Simulation summary

r2SCAN+U run on CdGe2NiO6 (space group C2/c) finished: Cd 4d PDOS per atom integrated over occupied states = 9.9, occupied Cd 4d band center relative to the valence band maximum = -6.45 eV, Ni 3d PDOS per atom integrated over occupied states = 8.2, occupied Ni 3d band center relative to the valence band maximum = -2.18 eV, Ge 4s PDOS per atom integrated over occupied states = 0.5, occupied Ge 4s band center relative to the valence band maximum = -7.79 eV
r2SCAN meta-GGA run on Ca3WN4 (space group Pmn21) finished: W 5d PDOS per atom integrated over occupied states = 3.5, occupied W 5d band center relative to the valence band maximum = -3.03 eV, N 2p PDOS per atom integrated over occupied states = 4.5, occupied N 2p band center relative to the valence band maximum = -1.63 eV
r2SCAN meta-GGA run on Ag2La8Pd (space group C2/m) finished: La 5d PDOS per atom integrated over occupied states = 2.3, E_F-referenced center of mass of the occupied La 5d partial DOS = -1.19 eV, La 4f PDOS per atom integrated over occupied states = 0.1, E_F-referenced center of mass of the occupied La 4f partial DOS = -1.04 eV, Pd 4d PDOS per atom integrated over occupied states = 9.2, E_F-referenced center of mass of the occupied Pd 4d partial DOS = -3.35 eV
r2SCAN meta-GGA run on CPtZr3 (space group Imma) finished: Zr 4d PDOS per atom integrated over occupied states = 2.9, E_F-referenced center of mass of the occupied Zr 4d partial DOS = -2.50 eV, Pt 5d PDOS per atom integrated over occupied states = 8.8, E_F-referenced center of mass of the occupied Pt 5d partial DOS = -3.92 eV, C 2p PDOS per atom integrated over occupied states = 3.4, E_F-referenced center of mass of the occupied C 2p partial DOS = -3.21 eV
r2SCAN+U run on CaF6MgV (space group P-31c) finished: V 3d PDOS per atom integrated over occupied states = 3.4, occupied V 3d band center relative to the valence band maximum = -0.75 eV, F 2p PDOS per atom integrated over occupied states = 5.8, occupied F 2p band center relative to the valence band maximum = -6.25 eV
r2SCAN+rVV10 run on LiBaLaS3 (space group Pnma) finished: Ba 5p PDOS per atom integrated over occupied states = 6.0, occupied Ba 5p band center relative to the valence band maximum = -11.87 eV, La 5d PDOS per atom integrated over occupied states = 1.8, La 4f PDOS per atom integrated over occupied states = 0.2, occupied La 4f band center relative to the valence band maximum = -1.06 eV, S 3p PDOS per atom integrated over occupied states = 5.1
r2SCAN+U+rVV10 run on Cl6CrTiTl (space group C2/c) finished: Tl 6s PDOS per atom integrated over occupied states = 2.0, occupied Tl 6s band center relative to the valence band maximum = -4.41 eV, Tl 6p PDOS per atom integrated over occupied states = 0.7, Cr 3d PDOS per atom integrated over occupied states = 4.6, occupied Cr 3d band center relative to the valence band maximum = -1.97 eV, Ti 3d PDOS per atom integrated over occupied states = 2.4
r2SCAN+U run on double perovskite FeMn2O6Re finished: O 2p PDOS per atom integrated over occupied states = 5.1, occupied O 2p band center relative to the valence band maximum = -4.96 eV